Computed values

DFT (r2SCAN) run on tungsten diarsenide in C2/m finished: min. As–1NN distance = 2.434 angstrom, largest As–ligand distance in the first coordination shell = 2.966 angstrom
DFT (r2SCAN) run on CaCu₆As₂ in P4/mmm, shear strain of +3.38% between the [110] and [001] directions (remark: doubtful: the k-mesh, or the interpolation on it, may be too coarse) finished: min. As–1NN distance = 2.392 angstrom, largest As–ligand distance in the first coordination shell = 2.407 angstrom
DFT (r2SCAN) run on MoAs2 in C2/m finished: min. As–1NN distance = 2.439 angstrom, largest As–ligand distance in the first coordination shell = 2.948 angstrom
DFT (r2SCAN) run on Ga₂Al₃BAs₆ in Cm finished: min. As–1NN distance = 2.119 angstrom, largest As–ligand distance in the first coordination shell = 2.539 angstrom
HSE06+D3 run on Sb₂AsS₂ in C2/m finished: min. As–1NN distance = 2.429 angstrom, largest As–ligand distance in the first coordination shell = 2.681 angstrom
DFT (r2SCAN) run on Sb₂AsTe in C2/m finished: min. As–1NN distance = 2.920 angstrom, largest As–ligand distance in the first coordination shell = 3.036 angstrom
hybrid DFT (HSE06) run on NaScAs₂O₇ in C2 finished: min. As–1NN distance = 1.667 angstrom, largest As–ligand distance in the first coordination shell = 1.756 angstrom
r²SCAN+D3(BJ) run on AsSb₅ in Cm finished: min. As–1NN distance = 2.668 angstrom, largest As–ligand distance in the first coordination shell = 2.712 angstrom